CdZnSc4O8 (F-43m, #216)
functional: SevenNet-0 (machine-learned potential)
lowest ω_opt(Γ) (< 0 if imaginary): 120.3 1/cm

In4PAs3 (I-42m, #121)
functional: PET-OMat-S (machine-learned potential)
G_Hill: 27.56 GPa
polycrystalline Young's modulus (Hill): 69.91 GPa
elastic constant C11: 74.60 GPa
elastic constant C12: 38.12 GPa
elastic constant C13: 38.14 GPa
elastic constant C33: 74.56 GPa

hafnium zirconate (HfZrO4) (R-3m, #166), under 4.5 GPa
functional: DFT (PBEsol)
average volume per atom: 10.5 A^3/atom

Al3B5N8 (Cm, #8), uniaxially strained by +1% along [100]
functional: optB88-vdW
computed E_gap: 3.50 eV

Cu2SnSiO4 (P-3m1, #164)
functional: DFT (PBE)
average volume per atom: 13.2 A^3/atom

NaSr2LaTi4O12 (P-42m, #111), biaxially strained by +1.6% in the (001) plane
functional: DFT (PBE)
perpendicular strain ε⊥ along the (001) normal: -1.061 %

HgInGaTe4 (I-4, #82), biaxially strained by +2.25% in the (001) plane, cell otherwise fixed
functional: DFT (PBE)
conduction-band effective mass: 0.08 m_0

WMoAs2I2 (P-6m2, #187), fixed WMoP2I2 cell
functional: rev-vdW-DF2
mean NN distance: 2.659 angstrom
average distance from the As site to its 3 nearest neighbors: 2.532 angstrom

Ba2TaZrO6 (P4/mmm, #123)
functional: r2SCAN meta-GGA
average volume per atom: 14.3 A^3/atom

Mn5Si3 (P63/mcm, #193), uniaxially strained by +2% along [11-20]
functional: RPBE
DOS within ~0.4 eV of EF: 1.159 states/eV per atom

marcasite-type FeSe2 (Pnnm)
functional: HSE06 hybrid DFT
remark: doubtful
computed lowest direct bandgap: 2.094 eV

In2PSb (P3m1, #156)
functional: PET-MAD-S 1.6 (machine-learned potential)
G_Hill: 23.44 GPa
polycrystalline Young's modulus (Hill): 61.04 GPa
elastic constant C11: 82.81 GPa
elastic constant C12: 36.22 GPa
elastic constant C13: 30.45 GPa
elastic constant C33: 104.5 GPa

Ta2MoCo9 (R3m), +1.6% biaxial strain in the (0001) plane, other dimensions held
functional: revPBE
DOS within ~0.4 eV of EF: 0.996 states/eV per atom

arsenious sulfide (As2S3) (C2/m, #12)
functional: PBE+D3(BJ)
G_Hill: 24.95 GPa
polycrystalline Young's modulus (Hill): 59.44 GPa
Poisson's ratio (Voigt–Reuss–Hill average): 0.191
experiment: As2S3 (amorphous): shear modulus = 6 GPa, Poisson's ratio = 0.295; As2S3 (amorphous, glass): Young's modulus = 16 GPa

MgAu3 (Pm-3m, #221)
functional: DFT (PBEsol)
DOS within ~0.2 eV of EF: 0.318 states/eV per atom

LaFePtGe2 (I-4m2, #119), biaxially strained by +3% in the (001) plane
functional: DFT (PBE)
DOS within ~0.2 eV of EF: 0.756 states/eV per atom
spin polarization P close to the Fermi level: -35.43 %
maximum spin magnetic moment on a single atom: 2.270 Bohr magnetons
E_strained − E_unstrained: 13.97 meV per atom
average in-plane stress (σxx + σyy)/2 (tensile > 0): 4.161 GPa

Mg2CdZnSe4 (Pm, #6), uniaxially strained by +1% along [100]
functional: DFT (PBE)
average volume per atom: 26.9 A^3/atom

CeOSe (F-43m, #216)
functional: DFT (PBE)
crystal density: 6.161 g/cm3
mean NN distance: 2.740 angstrom
a: 6.328 angstrom
average distance from the Se site to its 4 nearest neighbors: 2.740 angstrom

TaW2Mo2C5 (P3m1, #156), shear strain of +3% between the [1-100] and [0001] directions
functional: DFT (PBE)
computed E_gap: 0.00 eV

cubic Laves phase CaPd2
functional: MACE-MPA-0 (machine-learned potential)
lowest ω_opt(Γ) (< 0 if imaginary): 66.76 1/cm

SnOS (P213, #198)
functional: HSE06@PBE
computed E_gap: 0.84 eV

SnSeTe, ultrathin sheet, fixed MoSeTe cell
functional: optB88-vdW
remark: without LO-TO splitting
highest Γ-point phonon frequency: 166 1/cm

InGa5N6 (R3, #146)
functional: DFT (PBE)
average volume per atom: 12.4 A^3/atom

NbCr2Si6 (C222, #21), biaxially strained by +2% in the (001) plane
functional: DFT (PBE)
a: 4.701 angstrom
b lattice parameter: 8.041 angstrom
lattice parameter c: 6.369 angstrom
crystal density: 5.040 g/cm3
mean NN distance: 2.482 angstrom
min. Cr–1NN distance: 2.451 angstrom

scandium sesquioxide (Sc2O3) (P42/mcm, #132)
functional: DFT-LDA
computed E_gap: 0.39 eV
experiment: Sc2O3 (Ia-3): band gap = 5.7 eV

Al3As2Sb (P3m1, #156)
functional: GW (G₀W₀@PBE)
computed lowest direct bandgap: 1.379 eV

SnGe5Si2 (P3m1)
functional: PET-OMat-S (machine-learned potential)
formation enthalpy: 0.06 eV per atom

MnFe3Pt2Pd2 (Pmmm, #47), uniaxially strained by -2.4% along [100]
functional: DFT (PBEsol)
computed E_gap: 0.00 eV

Pd2Ni2GeSi3 (Pm, #6)
functional: MACE-MPA-0 (machine-learned potential)
remark: without LO-TO splitting
highest Γ-point phonon frequency: 361 1/cm

SiGe (R-3m, #166), uniaxially strained by +1% along [0001]
functional: HSE06@PBE
computed lowest direct bandgap: 1.657 eV

anhydrous magnesium chloride (MgCl2), ultrathin sheet
functional: WC
E_vac − E_CBM: 1.74 eV

Ga3Al5N8 (P3m1, #156), P3m1 ordered phase, 25% dissimilar pairs
functional: DFT-LDA
computed lowest direct bandgap: 3.052 eV